First-principles data

crystal; system; functional; remark; distance covered in the barrier-crossing hop [angstrom]; Δr_max of the glass atoms (initial to final state of the jump) [angstrom]; single-hop migration barrier from the shallower site (coarser settings) [eV]; diffusion barrier of that individual hop from its more stable site, with coarser settings [eV]
amorphous-phase HfSiO₄; one Ne atom, at the migration bottleneck of one glass model, inside a ring with 2 Hf, 4 Si and 6 O members, centred 1.85 Å from the nearest atom before gas insertion, tightest contact 2.29 Å from guest Ne to host O; r²SCAN+rVV10; a learned potential made the glass; 5.6; 0.1; 0.66; 0.93
hydrogenated amorphous silicon carbonitride (SiCN:H) with 39% H (modelled as Si36N22C28H54); one HF molecule, at one cell's bottleneck, centred 1.91 Å from the nearest atom of the undisturbed glass, closest contact H to H 1.88 Å; r²SCAN+rVV10; "the glass is a bond-switching model; for the intact gas, which may also react with the glass"; 1.8; 0.4; 0.10; 0.44
OSG (SiCOH) with two methyl groups per three Si atoms (modeled as Si₂₇C₁₈O₄₅H₅₄); one N2 molecule, at the limiting aperture of a single model cell, centered 1.83 Å from the closest atom of the undeformed glass, with a nearest contact of 2.52 Å from diffusant N to network H; r²SCAN+rVV10; "the glass is a bond-switching model; one of the path's saddles is unconfirmed, so the barrier may be too low; the top is approximate, as no saddle converged"; 6.7; 0.8; 0.38; 0.50
amorphous Si4O5N2; one HF molecule, at one cell's bottleneck, in a ring of 8 Si, 3 N and 5 O atoms, centred 1.91 Å from the nearest atom of the undisturbed glass, closest contact H to O 1.80 Å; r²SCAN+rVV10; "a learned potential made the glass; for the intact gas, which may also react with the glass"; 3.3; 0.5; 0.18; 0.86
carbon-bridged OSG (SiCOH) with bridging CH₂:O = 1:3 (model Si₃₂C₁₆O₄₈H₃₂); one Ar atom, at the limiting constriction of one cell, ringed by 11 Si, 3 C and 8 O atoms, centre 0.89 Å from the nearest atom of the unperturbed matrix, nearest contact Ar–H at 2.37 Å; r²SCAN+rVV10; the glass is a bond-switching model; 7.9; 0.1; 1.36; 1.38
amorphous SiOCN with 11 at.% H (Si₄₀O₄₀N₁₈C₁₀H₁₄ model); one triplet O2 molecule, at one cell's bottleneck, in a ring of 11 Si, 1 C, 3 N and 7 O atoms, centred 2.2 Å from the nearest atom of the undisturbed glass, closest contact O to H 2.36 Å; r²SCAN+rVV10; "the glass is a bond-switching model; the search can miss sites where the gas takes an electron or reacts"; 5.1; 0.1; 0.25; 0.25
amorphous-phase Si₂N₂O; one H2 molecule, bottleneck in one glass cell, ring composition 5 Si + 5 N, center-to-nearest-atom distance 2.09 Å in the unperturbed host, shortest contact r(H···O) = 2.21 Å; r²SCAN+rVV10; a learned potential made the glass; 4.0; 0.3; 0.24; 0.93
hydrogenated a-SiCN containing 21 atom % H (Si₄₆N₃₂C₂₆H₂₈ supercell); one HF molecule, one cell's permeation bottleneck, inside a 9 Si/4 C/5 N ring, center 1.35 Å from the nearest original glass atom position, tightest contact 1.80 Å from H to H; r²SCAN+rVV10; "the glass is a bond-switching model; for the intact gas, which may also react with the glass"; 6.0; 0.3; 1.41; 1.70
hydrogenated amorphous silicon nitride (SiN:H) with 20% H (modelled as Si44N62H26); one NH3 molecule, at one cell's bottleneck, in a ring of 9 Si and 9 N atoms, centred 1.7 Å from the nearest atom of the undisturbed glass, closest contact N to H 1.66 Å; r²SCAN+rVV10; "the glass is a bond-switching model; for the intact gas, which may also react with the glass"; 4.8; 0.4; 0.50; 1.72
normal-density amorphous SiO₂ generated by bond switching; one Ar atom, closest guest–host pair Ar···O at 2.58 Å, in one cell's bottleneck, bounded by a ring of 7 Si plus 7 O and centred 2.33 Å from the nearest atom of the glass without the guest; r²SCAN+rVV10; the glass is a bond-switching model; 4.9; 0.2; 0.77; 1.08
borophosphosilicate glass (Si₂₈B₆P₄O₇₅, B:P:Si = 3:2:14); one NH3 molecule, one cell's bottleneck, 5 Si/1 B/1 P/7 O ring, center 2.14 Å from nearest pristine-glass atom, min. contact 2.12 Å (H–O); r²SCAN+rVV10; "the glass is a bond-switching model; a lower path may be missing"; 2.9; 0.6; 0.84; 1.14
a-C:H network whose H atomic fraction is 36% (represented by C₉₆H₅₄); one Kr atom, one simulation cell's bottleneck, ring of 21 C atoms, centered 1.72 Å from the closest atom of the pristine glass, closest contact Kr···H = 2.11 Å; r²SCAN+rVV10; the glass is a bond-switching model; 2.8; 1.3; 0.80; 0.98
hydrogenated amorphous silicon carbide (a-SiC:H, 42 at.% H, Si₄₀C₄₄H₆₀ cell); one Ne atom, bottleneck in one glass cell, ring composition 12 Si + 12 C, center-to-nearest-atom distance 1.52 Å in the unperturbed host, shortest contact r(Ne···H) = 1.95 Å; r²SCAN+rVV10; the glass is a bond-switching model; 4.4; 0.3; 0.76; 1.02
P-doped silica glass (PSG, atomic P/Si = 1/8, Si₃₂P₄O₇₄ supercell); one N2 molecule, at the migration bottleneck of one glass model, inside a ring with 9 Si, 1 P and 10 O members, centred 2.15 Å from the nearest atom before gas insertion, tightest contact 2.56 Å from guest N to host O; r²SCAN+rVV10; the glass is a bond-switching model; 6.6; 0.2; 0.73; 1.02
fluorosilicate glass (SiOF) with 7% F (modelled as Si36F8O68); one Ar atom, at one cell's bottleneck, in a ring of 11 Si and 11 O atoms, centred 2.1 Å from the nearest atom of the undisturbed glass, closest contact Ar to O 2.78 Å; r²SCAN+rVV10; the glass is a bond-switching model; 8.4; 0.1; 0.82; 0.93
low-k organosilicate glass (SiCOH) with a 1:1 CH3:Si ratio (Si₂₂C₂₂O₃₃H₆₆ supercell); one Xe atom, at the limiting aperture of a single model cell, centered 1.92 Å from the closest atom of the undeformed glass, with a nearest contact of 2.77 Å from diffusant Xe to network H; r²SCAN+rVV10; the glass is a bond-switching model; 6.1; 2.6; 0.66; 1.12
amorphous-phase Ta₂O₅; one H2 molecule, closest guest–host pair H···O at 1.86 Å, in one cell's bottleneck, bounded by a ring of 8 Ta plus 8 O and centred 1.5 Å from the nearest atom of the glass without the guest; r²SCAN+rVV10; "a learned potential made the glass; bonds of the glass change; a lower path may be missing; the top is approximate, as no saddle converged"; 2.1; 1.4; 0.07; 0.47
a-Si:H (10% H, H₁₂Si₁₀₈ cell); one CO molecule, one simulation cell's bottleneck, ring of 16 Si atoms, centered 1.37 Å from the closest atom of the pristine glass, closest contact C···H = 1.89 Å; r²SCAN+rVV10; "a learned potential made the glass; for the intact gas, which may also react with the glass"; 5.7; 0.3; 1.29; 1.41
amorphous InGaZnO4; one He atom, at one cell's bottleneck, in a ring of 1 Ga, 2 In, 1 Zn and 4 O atoms, centred 1.52 Å from the nearest atom of the undisturbed glass, closest contact He to O 2.07 Å; r²SCAN+rVV10; a learned potential made the glass; 3.4; 0.3; 0.65; 0.79
SiOₓ glass (x = 1.5, simulated as Si₄₄O₆₆); one H2O molecule, closest guest–host pair H···O at 1.76 Å, in one cell's bottleneck, bounded by a ring of 10 Si plus 9 O and centred 2.52 Å from the nearest atom of the glass without the guest; r²SCAN+rVV10; the glass is a bond-switching model; 3.2; 0.1; 0.08; 0.25
amorphous Al3O3N; one He atom, at one cell's bottleneck, in a ring of 4 Al, 1 N and 3 O atoms, centred 1.7 Å from the nearest atom of the undisturbed glass, closest contact He to Al 1.87 Å; r²SCAN+rVV10; a learned potential made the glass; 2.8; 0.2; 0.25; 1.39
amorphous-phase MgSiO₃; one H2 molecule, at the migration bottleneck of one glass model, inside a ring with 3 Mg, 3 Si and 6 O members, centred 1.1 Å from the nearest atom before gas insertion, tightest contact 1.69 Å from guest H to host O; r²SCAN+rVV10; "a learned potential made the glass; bonds of the glass change"; 3.0; 0.9; 0.01; 0.76
amorphous-phase Al₂SiO₅; one H2O molecule, at the migration bottleneck of one glass model, inside a ring with 4 Al, 2 Si and 6 O members, centred 1.54 Å from the nearest atom before gas insertion, tightest contact 1.48 Å from guest H to host O; r²SCAN+rVV10; "a learned potential made the glass; bonds of the glass change; for the intact gas, which may also react with the glass; a lower path may be missing"; 3.5; 0.6; 0.35; 1.08